DFT results

With r2SCAN+rVV10 shifted to the HSE06 gap, we obtain for C14H12F2N6O2S (P-1) an energy at which direct absorption first reaches 1 per micrometre of 3.84 eV, a calculated absorption onset energy minus bandgap of 0.06 eV, an energy at which direct absorption first reaches 10 per micrometre of 4.73 eV, a direct absorption coefficient at 589 nm of 0.00 per μm and an ideal solar cell efficiency η (thickness L = 0.5 μm, direct absorption) of 0.2 %.
With r2SCAN shifted to the HSE06 gap, we obtain for BaSrCN2Cl2 (Cm) an energy at which direct absorption first reaches 1 per micrometre of 5.67 eV, a calculated absorption onset energy minus bandgap of 0.43 eV, an energy at which direct absorption first reaches 10 per micrometre of 5.75 eV, a direct absorption coefficient at 589 nm of 0.00 per μm and an ideal solar cell efficiency η (thickness L = 0.5 μm, direct absorption) of 0.0 %.
Calculations on B6O (Cmcm) with r2SCAN shifted to the HSE06 gap yield an energy at which direct absorption first reaches 1 per micrometre of 4.69 eV, a calculated absorption onset energy minus bandgap of 1.92 eV, an energy at which direct absorption first reaches 10 per micrometre of 5.44 eV, a direct absorption coefficient at 589 nm of 0.00 per μm and an ideal solar cell efficiency η (thickness L = 0.5 μm, direct absorption) of 0.3 %.
Calculations on BeLiCsCl4 (P21/m) with r2SCAN+rVV10 shifted to the HSE06 gap yield an energy at which direct absorption first reaches 1 per micrometre of 7.49 eV, a calculated absorption onset energy minus bandgap of 0.66 eV, an energy at which direct absorption first reaches 10 per micrometre of 7.97 eV, a direct absorption coefficient at 589 nm of 0.00 per μm and an ideal solar cell efficiency η (thickness L = 0.5 μm, direct absorption) of 0.0 %.
With r2SCAN+rVV10 shifted to the HSE06 gap, we obtain for C7H5NO4 (P-1) an energy at which direct absorption first reaches 1 per micrometre of 4.03 eV, a calculated absorption onset energy minus bandgap of 0.22 eV, an energy at which direct absorption first reaches 10 per micrometre of 4.05 eV, a direct absorption coefficient at 589 nm of 0.00 per μm and an ideal solar cell efficiency η (thickness L = 0.5 μm, direct absorption) of 0.0 %.
Calculations on GaBeF5 (C2/c) with r2SCAN shifted to the HSE06 gap yield an energy at which direct absorption first reaches 1 per micrometre of 9.44 eV, a calculated absorption onset energy minus bandgap of 0.50 eV, an energy at which direct absorption first reaches 10 per micrometre of 9.73 eV, a direct absorption coefficient at 589 nm of 0.00 per μm and an ideal solar cell efficiency η (thickness L = 0.5 μm, direct absorption) of 0.0 %.
With r2SCAN shifted to the HSE06 gap, we obtain for SnYF7 (P21) an energy at which direct absorption first reaches 1 per micrometre of 7.77 eV, a calculated absorption onset energy minus bandgap of 0.27 eV, an energy at which direct absorption first reaches 10 per micrometre of 8.38 eV, a direct absorption coefficient at 589 nm of 0.00 per μm and an ideal solar cell efficiency η (thickness L = 0.5 μm, direct absorption) of 0.0 %.
With r2SCAN+rVV10 shifted to the HSE06 gap, we obtain for CuBaKBr4 (P21/m) an energy at which direct absorption first reaches 1 per micrometre of 4.23 eV, a calculated absorption onset energy minus bandgap of 0.28 eV, an energy at which direct absorption first reaches 10 per micrometre of 5.15 eV, a direct absorption coefficient at 589 nm of 0.00 per μm and an ideal solar cell efficiency η (thickness L = 0.5 μm, direct absorption) of 0.0 %.
Calculations on C6H14ClNO3Zn (P-1) with r2SCAN+rVV10 shifted to the HSE06 gap yield an energy at which direct absorption first reaches 1 per micrometre of 6.75 eV, a calculated absorption onset energy minus bandgap of 0.22 eV, an energy at which direct absorption first reaches 10 per micrometre of 7.46 eV, a direct absorption coefficient at 589 nm of 0.00 per μm and an ideal solar cell efficiency η (thickness L = 0.5 μm, direct absorption) of 0.0 %.
With r2SCAN shifted to the HSE06 gap, we obtain for K3PuO4 (Cmmm) an energy at which direct absorption first reaches 1 per micrometre of 3.46 eV, a calculated absorption onset energy minus bandgap of 0.34 eV, an energy at which direct absorption first reaches 10 per micrometre of 4.75 eV, a direct absorption coefficient at 589 nm of 0.00 per μm and an ideal solar cell efficiency η (thickness L = 0.5 μm, direct absorption) of 0.4 %.
Calculations on ZrLi2TeO6 (R3) with r2SCAN shifted to the HSE06 gap yield an energy at which direct absorption first reaches 1 per micrometre of 5.25 eV, a calculated absorption onset energy minus bandgap of 0.39 eV, an energy at which direct absorption first reaches 10 per micrometre of 5.57 eV, a direct absorption coefficient at 589 nm of 0.00 per μm and an ideal solar cell efficiency η (thickness L = 0.5 μm, direct absorption) of 0.0 %.
With r2SCAN shifted to the HSE06 gap, we obtain for Lu2CuS2O14Te2 (P-1) an energy at which direct absorption first reaches 1 per micrometre of 4.71 eV, a calculated absorption onset energy minus bandgap of 0.32 eV, an energy at which direct absorption first reaches 10 per micrometre of 6.34 eV, a direct absorption coefficient at 589 nm of 0.00 per μm and an ideal solar cell efficiency η (thickness L = 0.5 μm, direct absorption) of 0.0 %.
Calculations on AcAgK2F8 (P-1) with r2SCAN shifted to the HSE06 gap yield an energy at which direct absorption first reaches 1 per micrometre of 2.96 eV, a calculated absorption onset energy minus bandgap of 0.02 eV, an energy at which direct absorption first reaches 10 per micrometre of 4.27 eV, a direct absorption coefficient at 589 nm of 0.00 per μm and an ideal solar cell efficiency η (thickness L = 0.5 μm, direct absorption) of 4.2 %.
Calculations on PdGeF6 (P-31c) with r2SCAN shifted to the HSE06 gap yield an energy at which direct absorption first reaches 1 per micrometre of 4.37 eV, a calculated absorption onset energy minus bandgap of 0.05 eV, an energy at which direct absorption first reaches 10 per micrometre of 4.61 eV, a direct absorption coefficient at 589 nm of 0.00 per μm and an ideal solar cell efficiency η (thickness L = 0.5 μm, direct absorption) of 0.0 %.
With r2SCAN+U shifted to the HSE06 gap, we obtain for UBaNaCl6 (P-31c) an energy at which direct absorption first reaches 1 per micrometre of 3.38 eV, a calculated absorption onset energy minus bandgap of 0.03 eV, an energy at which direct absorption first reaches 10 per micrometre of 3.71 eV, a direct absorption coefficient at 589 nm of 0.00 per μm and an ideal solar cell efficiency η (thickness L = 0.5 μm, direct absorption) of 1.8 %.
Calculations on Zr3BiF15 (P-1) with r2SCAN shifted to the HSE06 gap yield an energy at which direct absorption first reaches 1 per micrometre of 7.02 eV, a calculated absorption onset energy minus bandgap of 0.06 eV, an energy at which direct absorption first reaches 10 per micrometre of 7.44 eV, a direct absorption coefficient at 589 nm of 0.00 per μm and an ideal solar cell efficiency η (thickness L = 0.5 μm, direct absorption) of 0.0 %.
Calculations on Li3VP2O8 (P-1) with r2SCAN+U shifted to the HSE06 gap yield an energy at which direct absorption first reaches 1 per micrometre of 3.76 eV, a calculated absorption onset energy minus bandgap of 0.32 eV, an energy at which direct absorption first reaches 10 per micrometre of 5.31 eV, a direct absorption coefficient at 589 nm of 0.00 per μm and an ideal solar cell efficiency η (thickness L = 0.5 μm, direct absorption) of 0.3 %.
Calculations on ScFeAg2O4 (P-3m1) with r2SCAN+U shifted to the HSE06 gap yield an energy at which direct absorption first reaches 1 per micrometre of 2.79 eV, a calculated absorption onset energy minus bandgap of 0.00 eV, an energy at which direct absorption first reaches 10 per micrometre of 3.58 eV, a direct absorption coefficient at 589 nm of 0.00 per μm and an ideal solar cell efficiency η (thickness L = 0.5 μm, direct absorption) of 7.2 %.
With r2SCAN shifted to the HSE06 gap, we obtain for TiPdF6 (R-3) an energy at which direct absorption first reaches 1 per micrometre of 4.15 eV, a calculated absorption onset energy minus bandgap of 0.06 eV, an energy at which direct absorption first reaches 10 per micrometre of 4.26 eV, a direct absorption coefficient at 589 nm of 0.00 per μm and an ideal solar cell efficiency η (thickness L = 0.5 μm, direct absorption) of 0.0 %.
Calculations on Cs2CuHgF6 (I4/mmm) with r2SCAN shifted to the HSE06 gap yield an energy at which direct absorption first reaches 1 per micrometre of 4.28 eV, a calculated absorption onset energy minus bandgap of 0.22 eV, an energy at which direct absorption first reaches 10 per micrometre of 4.45 eV, a direct absorption coefficient at 589 nm of 0.00 per μm and an ideal solar cell efficiency η (thickness L = 0.5 μm, direct absorption) of 0.0 %.
Calculations on SbP2O7 (P21/c) with r2SCAN shifted to the HSE06 gap yield an energy at which direct absorption first reaches 1 per micrometre of 4.36 eV, a calculated absorption onset energy minus bandgap of 0.14 eV, an energy at which direct absorption first reaches 10 per micrometre of 6.21 eV, a direct absorption coefficient at 589 nm of 0.00 per μm and an ideal solar cell efficiency η (thickness L = 0.5 μm, direct absorption) of 0.0 %.
With r2SCAN+U shifted to the HSE06 gap, we obtain for FeSrK2O4 (I-4) an energy at which direct absorption first reaches 1 per micrometre of 3.11 eV, a calculated absorption onset energy minus bandgap of 0.00 eV, an energy at which direct absorption first reaches 10 per micrometre of 3.19 eV, a direct absorption coefficient at 589 nm of 0.00 per μm and an ideal solar cell efficiency η (thickness L = 0.5 μm, direct absorption) of 3.1 %.
Calculations on Ga2K2As2O7 (P-3m1) with r2SCAN shifted to the HSE06 gap yield an energy at which direct absorption first reaches 1 per micrometre of 5.60 eV, a calculated absorption onset energy minus bandgap of 0.11 eV, an energy at which direct absorption first reaches 10 per micrometre of 5.65 eV, a direct absorption coefficient at 589 nm of 0.00 per μm and an ideal solar cell efficiency η (thickness L = 0.5 μm, direct absorption) of 0.0 %.
Calculations on PbMgZnF6 (P-31c) with r2SCAN shifted to the HSE06 gap + SOC yield an energy at which direct absorption first reaches 1 per micrometre of 5.85 eV, a calculated absorption onset energy minus bandgap of 0.12 eV, an energy at which direct absorption first reaches 10 per micrometre of 5.98 eV, a direct absorption coefficient at 589 nm of 0.00 per μm and an ideal solar cell efficiency η (thickness L = 0.5 μm, direct absorption) of 0.0 %.